Simulation summary

crystal  system  functional  remark  result
an extra Pt atom in organosilicate glass (SiCOH) with CH2 as a quarter of its bridges  charge +1, Fermi level at mid-gap, mean over cells' lowest sites  DD-PBE0 on r2SCAN geometries  not checked against measurements; the glass is a bond-switching model  solution energy referenced to the isolated Pt atom -0.59 eV
clean Ru(0001)  band of the C-O stretch of CO bonded to Ni (one mode per cell) at the reacting site after the step Ni(CO)4 → Ni(CO)3* + CO*, 1.0 nm² per periodic cell  PBEsol  not checked against measurements; the product may have lower forms  infrared intensity per cell for polarization perpendicular to the surface 350 km/mol
N-on-O substitutional defect near the amorphous Al₂O₃/amorphous InGaZnO₄ heterointerface  0.2 Å from interface 1 on the amorphous InGaZnO₄ side  TASK  one site in one model; a metastable level in HSE06; the glass itself may hold the carrier; includes a wider rearrangement of the stack; its depth differs with its charge; the same calculation in HSE06 missed its lab check  ε(+4/+3) − E_VBM, a-InGaZnO₄ 1.82 eV
a-Ta₂O₅ with OH coverage of 4.7 nm⁻²  surface Ta atom (bonded to 6 O; 3.8 Å below the adsorbate-free surface's top heavy atom) beside intact adsorbed MoO2Cl2, areal coverage of 0.79 per square nanometer  r2SCAN+rVV10  one small patch, and a learned potential made the glass; the surface is metastable, as it has a lower form  smallest bond length d(Ta–O) 1.86 angstrom; longest Ta–O bond 2.42 angstrom
FeCl₂ (10-14) surface  top Fe atom (originally bonded to 5 Cl) carrying 2 CH3CN, 1.50 nm² slab cell  r2SCAN+rVV10  -  Fe Bader charge 1.40 e; combined Bader charge of the ligands 0.03 e; outward displacement Δz of the iron atom 1.31 angstrom; shortest bond length between the Fe atom and the surface 2.24 angstrom; remaining surface coordination of the Fe atom, ligands excluded 2
(Y_Hf, V_O) defect pair at the 180° domain wall parallel to (110) in the polar orthorhombic Pca2₁ phase of Hf₀.₅Zr₀.₅O₂  tetragonal pattern inverted, polar layers in registry, alternating-layer cation order along c, q = +1, defect sites (0, 0, 0) and (0.25, -0.25, 0.25) in the nonpolar reference cell, 3-coordinate O site, 1 complex per 74 Å² of DW  PBEsol on r2SCAN+rVV10 geometries  not checked against measurements; uncorrected for its images' field, which can attract the wall  defect binding energy at the domain wall, where positive values favour binding 0.918 eV; abs(ΔE) between the two domains 0.000 eV
P-4m2 phase of GaAlAs₂ with oxygen substituted for 3.12% of its arsenic atoms (6.8×10²⁰ dopants per cm³)  ordered alloy host, neutral dopants in a periodic supercell, lattice fixed at undoped r2SCAN values, Cs site, without spin-orbit coupling  r2SCAN  not checked against measurements; another form is close in energy, and other methods may prefer it  calculated mean in-gap impurity-band position ⟨EIB⟩ − E_VBM (majority spin) 0.84 eV; calculated bottom of the majority-spin impurity band in the band gap, measured from the valence band maximum 0.53 eV; calculated top of the spin-up (majority) in-gap impurity band, referenced to the valence band top 0.91 eV; occupied fraction of the impurity-derived majority-spin gap states 98 %; proportion of the impurity-induced majority-spin gap states residing on oxygen 8 %; weight on the first coordination shell of O of the majority-spin impurity band (IB) within the bandgap 41 %
α-quartz silica  Al replacing Si neighboring Zr replacing Si (AlSi–ZrSi), charge 0, spin 1/2, about C1 symmetry, nucleus: Si with 4 O at 1.60 to 1.62 Å, 5.45 Å from the atom with the most spin  PBEsol on HSE06 geometries  HSE06, which gave the structure, may spread the hole too far  Voronoi spin population of the atom 0.000 electrons